## Na3H2At (I4/mmm), -2% biaxial strain in the (001) plane
DFT (PBEsol) results
static relative permittivity: 9.6

## BeS₂SeTeZn₃ (Amm2)
DFT (PBEsol) results
static relative permittivity: 9.7

## Li2RaSnSe4 (I-42m)
DFT (r2SCAN) results
static relative permittivity: 9.5

## La4O4TeS (Cmmm)
r2SCAN+D4 results
static relative permittivity: 34.6

## AuCaF₅ (P1̄)
DFT (r2SCAN) results
static relative permittivity: 6.4

## GeSe2O6 (P21/c), -1% biaxial strain in the (100) plane
DFT (r2SCAN) results
static relative permittivity: 7.5

## F₆InTa (Fm3̄m)
DFT-LDA results
static relative permittivity: 7.8

## Ca₄Ga₂O₁₃Sc₄ (I4̄2m)
DFT (PBEsol) results
static relative permittivity: 7.1

## MgTe₄Zn₃ (P4̄3m), ε_biax = +1.5% in the (110) plane
DFT (r2SCAN) results
static relative permittivity: 10.0

## CdMgS₃Zn (Cm)
DFT (PBEsol) results
static relative permittivity: 8.4

## AsGaS₃Se (P1)
DFT (r2SCAN) results
static relative permittivity: 8.7

## Rb4Se3S (P3m1)
DFT (PBEsol) results
remark: doubtful
static relative permittivity: 7.3

## CsAuZnTe2 (Cmme)
DFT (PBEsol) results
static relative permittivity: 12.7

## AsCdGe₂MgP₃ (P1), [010] axis strained uniaxially by +3%
DFT (r2SCAN) results
static relative permittivity: 12.5

## Mg₃O₄Zn (Pm)
DFT (PBEsol) results
static relative permittivity: 6.8

## cubic double perovskite AlNbO₆Sr₂, [111] axis strained uniaxially by +1.5%
DFT (PBEsol) results
static relative permittivity: 29.6
observed: unstrained AlNbO6Sr2 (Fm-3m): static permittivity = 19 (ceramic, at 8.3 GHz, sintered in oxygen)